Calculated properties

## hexagonal NbTi2C2Si (#187)
LAK results
remark: doubtful: it includes the strain energy of another functional's geometry
formation energy: -0.75 eV per atom

## rhombohedral SnHfGe2 (#160)
PW91 results
remark: doubtful: it includes the strain energy of another functional's geometry
formation energy: -0.01 eV per atom

## trigonal Ca6O4SeS (#164)
SevenNet-0 (machine-learned potential) results
formation energy: -2.53 eV per atom

## SiS2 (Pa-3)
PBE+D3(BJ) results
formation energy: -0.35 eV per atom
expt.: SiS2 (Ibam): formation enthalpy -250.6 kJ/mol, or -0.8658 eV/atom (298 K)

## orthorhombic Pb2SbNbO6 (#25)
r2SCAN meta-GGA results
formation energy: -1.64 eV per atom

## rhombohedral SbInSe2Te (#160)
PBE+D3(BJ) results
formation energy: -0.29 eV per atom

## orthorhombic HfMoO4F2 (#47)
RPBE results
formation energy: -2.55 eV per atom

## orthorhombic CoPtPAs (#25)
WC results
remark: doubtful: it includes the strain energy of another functional's geometry
formation energy: -0.29 eV per atom